GGA-PBEsol predicts that ordered Mg0.5Hg0.5S (P-4m2, No. 115) ((001) biaxial strain, ε = -1%) has a strain normal to the (001) plane of 1.591 %.